amorphous InGaZnO4, O atom (bonded to 2 In and 2 Zn; 3.29 Å from the defect) at interstitial H (charge +1; as a hydroxyl; nearest metals Zn at 2.3 Å, Zn at 2.6 Å, Zn at 2.6 Å, Zn at 2.7 Å and Ga at 2.8 Å) by r2SCAN (remark: not checked against measurements; a learned potential made the glass; without the cell's charged background, about 0.2 eV higher per unit of positive charge; with the core hole its sign may differ) → initial-state O 1s binding-energy shift (relative to its element's mean in the defect-free film) -0.54 eV, initial-state O 1s binding-energy shift (relative to the same atom without the defect) -0.16 eV
amorphous In-Ga-O with In:Ga = 1:1, O atom (bonded to 1 In and 2 Ga; to 2 In and 2 Ga without the defect; 3.51 Å from the defect) at interstitial H (charge -1; as H on metal; nearest metals Ga at 1.7 Å, Ga at 2.2 Å, In at 2.3 Å, In at 2.9 Å and Ga at 3.1 Å) by r2SCAN (remark: not checked against measurements; a learned potential made the glass; usually not the lowest form at this charge; includes a lasting rearrangement of the glass; without the cell's charged background, about 0.2 eV higher per unit of positive charge; with the core hole its sign may differ) → initial-state O 1s binding-energy shift (relative to its element's mean in the defect-free film) -0.22 eV, initial-state O 1s binding-energy shift (relative to the same atom without the defect) -0.15 eV
amorphous multicomponent oxide with In, Ga and Zn cations in a mole ratio of 1:1:4, O atom (bonded to 2 In, 1 Ga and 1 Zn; 3.72 Å from the defect) at interstitial H (charge +1; as a hydroxyl; nearest metals Zn at 2.3 Å, Ga at 2.5 Å, Zn at 2.5 Å, In at 2.6 Å and Zn at 2.9 Å) by r2SCAN (remark: not checked against measurements; a learned potential made the glass; includes a lasting rearrangement of the glass; without the cell's charged background, about 0.2 eV higher per unit of positive charge; with the core hole its sign may differ) → initial-state O 1s binding-energy shift (relative to its element's mean in the defect-free film) 0.34 eV, initial-state O 1s binding-energy shift (relative to the same atom without the defect) 0.12 eV
amorphous In-Ga oxide (In:Ga = 3:1), O atom (bonded to 2 In and 1 Ga; 3.64 Å from the defect) at an O vacancy holding two H (charge 0; as two H on metals; the missing O was bonded to 3 In; nearest metals In at 1.9 Å, In at 2.1 Å, In at 2.1 Å, In at 3.7 Å and In at 3.7 Å) by r2SCAN (remark: not checked against measurements; a learned potential made the glass; with the core hole its sign may differ) → initial-state O 1s binding-energy shift (relative to its element's mean in the defect-free film) -0.60 eV, initial-state O 1s binding-energy shift (relative to the same atom without the defect) 0.07 eV